When Nb$_2$Se (space group #129) is calculated with r²SCAN+rVV10, the second-highest principal plasma energy divided by the highest is 1, the integrated solar absorptance A$_{sol}$ of an optically flat surface is 44 %, the light transmittance τ$_v$ of a layer of thickness 10 nm under daylight illumination is 27 %, the −ε′/ε″ (633 nm) is 0.00, the reflectivity at 633 nm is 52 % and the absolute reflectance anisotropy between polarizations at 633 nm is 5 points.
We ran r2SCAN on TlPd$_6$Mg (space group #225) and found that its second-highest principal plasma energy divided by the highest is 1, its integrated solar absorptance A$_{sol}$ of an optically flat surface is 35 %, its light transmittance τ$_v$ of a layer of thickness 10 nm under daylight illumination is 22 %, its −ε′/ε″ (633 nm) is 0.27, its reflectivity at 633 nm is 62 % and its absolute reflectance anisotropy between polarizations at 633 nm is 0 points.
We ran r2SCAN on Hf$_5$Si$_3$N (space group #193) and found that its second-highest principal plasma energy divided by the highest is 0.67, its integrated solar absorptance A$_{sol}$ of an optically flat surface is 49 %, its light transmittance τ$_v$ of a layer of thickness 10 nm under daylight illumination is 25 %, its −ε′/ε″ (633 nm) is 0.00, its reflectivity at 633 nm is 47 % and its absolute reflectance anisotropy between polarizations at 633 nm is 4 points.
When W$_2$As$_3$ (space group #12) is calculated with r2SCAN, the second-highest principal plasma energy divided by the highest is 0.87, the integrated solar absorptance A$_{sol}$ of an optically flat surface is 52 %, the light transmittance τ$_v$ of a layer of thickness 200 nm under daylight illumination is 0.00 %, the −ε′/ε″ (555 nm) is 0.00, the reflectivity at 555 nm is 44 % and the absolute reflectance anisotropy between polarizations at 555 nm is 5 points.
We ran r2SCAN on InZr$_2$Sc (space group #139) and found that its second-highest principal plasma energy divided by the highest is 1, its integrated solar absorptance A$_{sol}$ of an optically flat surface is 41 %, its light transmittance τ$_v$ of a layer of thickness 200 nm under daylight illumination is 0.00 %, its −ε′/ε″ (555 nm) is 0.13, its reflectivity at 555 nm is 55 % and its absolute reflectance anisotropy between polarizations at 555 nm is 9 points.
When MnRhGe (space group Ima2) is calculated with r2SCAN, the second-highest principal plasma energy divided by the highest is 0.71, the integrated solar absorptance A$_{sol}$ of an optically flat surface is 47 %, the light transmittance τ$_v$ of a layer of thickness 10 nm under daylight illumination is 25 %, the −ε′/ε″ (633 nm) is 0.00, the reflectivity at 633 nm is 50 % and the absolute reflectance anisotropy between polarizations at 633 nm is 2 points.
When InCu$_2$Y$_2$ (space group #127) is calculated with r2SCAN, the second-highest principal plasma energy divided by the highest is 0.66, the integrated solar absorptance A$_{sol}$ of an optically flat surface is 41 %, the light transmittance τ$_v$ of a layer of thickness 10 nm under daylight illumination is 34.4 %, the −ε′/ε″ (555 nm) is 0.02, the reflectivity at 555 nm is 43 % and the absolute reflectance anisotropy between polarizations at 555 nm is 21 points.
When Rh$_3$Ca$_4$C$_5$ (space group #12) is calculated with r2SCAN, the second-highest principal plasma energy divided by the highest is 0.44, the integrated solar absorptance A$_{sol}$ of an optically flat surface is 58 %, the light transmittance τ$_v$ of a layer of thickness 200 nm under daylight illumination is 0.00 %, the −ε′/ε″ (555 nm) is 0.00, the reflectivity at 555 nm is 37 % and the absolute reflectance anisotropy between polarizations at 555 nm is 8 points.